Simulation summary

formula	space group	case	functional	remark	result
Cu (copper)	Fm-3m	random substitution of copper by magnesium, 25.0 defects per 100 lattice sites	r2SCAN on PBEsol geometries	the lattice partly rebuilt itself on relaxing; a cell changed shape, which a film might not allow	approximate Cu share of the projected DOS at the Fermi level 92 %; approximate Mg share of the projected DOS at the Fermi level 8 %
W (tungsten)	Im-3m	randomly distributed substitutional V on W sites, 6.0 defects per 100 lattice sites	r2SCAN on PBEsol geometries	-	approximate W share of the projected DOS at the Fermi level 92 %; approximate V share of the projected DOS at the Fermi level 8 %
NiSi	Pnma	randomly placed Ru atoms on Ni sites, 3.1 per 100 lattice sites, or 6% of the Ni sites	r2SCAN on PBEsol geometries	-	approximate Ni share of the projected DOS at the Fermi level 74 %; approximate Si share of the projected DOS at the Fermi level 18 %; approximate Ru share of the projected DOS at the Fermi level 8 %
TiN (titanium nitride)	Fm-3m	random substitution of titanium by tantalum, defect-to-lattice-site ratio 2.9:100, corresponding to 6% of the titanium positions	r2SCAN on PBEsol geometries	-	approximate Ti share of the projected DOS at the Fermi level 84 %; approximate N share of the projected DOS at the Fermi level 12 %; approximate Ta share of the projected DOS at the Fermi level 4 %
TiSi (titanium monosilicide)	Pnma	random substitution of silicon by nitrogen, defect-to-lattice-site ratio 6.2:100, corresponding to 12% of the silicon positions	r2SCAN on PBEsol geometries	many defects may have changed form on relaxing	approximate Ti share of the projected DOS at the Fermi level 94 %; approximate Si share of the projected DOS at the Fermi level 5 %; approximate N share of the projected DOS at the Fermi level 1 %
Ni2Al3	P-3m1	O atoms randomly occupying interstitial sites, 12.0 per 100 lattice sites, begun near sites of Ni, with those atoms pushed between the sites instead	r2SCAN on PBEsol geometries	not fully relaxed	approximate Al share of the projected DOS at the Fermi level 13 %; approximate Ni share of the projected DOS at the Fermi level 83 %; approximate O share of the projected DOS at the Fermi level 4 %
Al (aluminum)	Fm-3m	random substitution of aluminum by zinc, 5.8 defects per 100 lattice sites	r2SCAN on PBEsol geometries	-	approximate Al share of the projected DOS at the Fermi level 90 %; approximate Zn share of the projected DOS at the Fermi level 10 %
MoSi2 (molybdenum disilicide)	I4/mmm	random substitution of silicon by molybdenum, 3.2 per 100 lattice sites, i.e. 5% of the Si sublattice, ferromagnetic initialization	PBEsol	relaxed without spin	approximate Mo share of the projected DOS at the Fermi level 86 %; approximate Si share of the projected DOS at the Fermi level 14 %
Al3Sc	Pm-3m	randomly placed Cl atoms on Al sites, 12.0 per 100 lattice sites, or 16% of the Al sites	r2SCAN on PBEsol geometries	many defects may have changed form on relaxing	approximate Sc share of the projected DOS at the Fermi level 66 %; approximate Al share of the projected DOS at the Fermi level 28 %; approximate Cl share of the projected DOS at the Fermi level 7 %